germanium (110) surface, fully hydrogen-terminated with one H per top Ge atom, after adsorbing 1.5 HCl per nm², removal of one surface atom as GeCl2(g), 1.36 nm² cell by rev-vdW-DF2//r2SCAN+rVV10 (remark: not checked against measurements; a rebuilt layer, which a real surface needn't reach; an upper bound) -> removal energy (at the easiest site found, with any ligands taken from the surface) 2.78 eV
diamond(111), with one H on each top C atom, after adsorbing 2.3 H per nm², removal of one surface atom as CH(g), 0.88 nm² cell by RPBE//r2SCAN+rVV10 (remark: not checked against measurements; a rebuilt layer, which a real surface needn't reach; an upper bound) -> removal energy (at the easiest site found, with any ligands taken from the surface) 9.68 eV
adatom–rest-atom Si(111)(2×2) dosed from the pristine state to 3.9 adsorbed HCl per nm², removal of one surface atom as SiCl2(g), 1.53 nm² cell by r2SCAN+rVV10 (remark: not checked against measurements; a rebuilt layer, which a real surface needn't reach; an upper bound) -> removal energy (at the easiest site found, with any ligands taken from the surface) 4.88 eV
F-covered Au(100) at a coverage of 23.8 F atoms/nm², starting from the clean surface, removal of one surface atom as AuF3(g), 1.34 nm² cell by RPBE//r2SCAN+rVV10 (remark: not checked against measurements; a rebuilt layer, which a real surface needn't reach; an upper bound) -> removal energy (at the easiest site found, with any ligands taken from the surface) 1.09 eV